Calculated properties

When SrPtBi (space group No. 187) is calculated with r²SCAN+rVV10, the ρλ along the worst axis is 19.6 ×10⁻¹⁶ Ω m².